## clean Si-Co-Si trilayer-terminated CoSi2(111), surface Co atom (bonded to 7 Si, and to Mg of the adsorbate; 0.6 Å below the adsorbate-free surface's top heavy atom) beside intact adsorbed MgCp2, 0.91 nm⁻² coverage
PBEsol ΔSCF on r2SCAN+rVV10 geometries results
remark: its lab check passed, but had no case like this; partly dissociated, with a bond stretched by over 18%; its calibration, in a metal, may not carry over
core-level Co 2p3/2 binding energy (from the Fermi level, calibrated to one measured line): 778.57 eV

## bare Co(0001), surface Co atom (bonded to 9 Co, and to C and Mo of the adsorbate; level with the adsorbate-free surface's top heavy atom) beside intact adsorbed Mo(CO)6, coverage 1.19 per nm²
RPBE ΔSCF on r2SCAN+rVV10 geometries results
remark: its lab check passed, but had no case like this; its calibration, in a metal, may not carry over; at best metastable, as a reacted form is lower; about the mean of a spin-split line
core-level Co 2p3/2 binding energy (from the Fermi level, calibrated to one measured line): 778.30 eV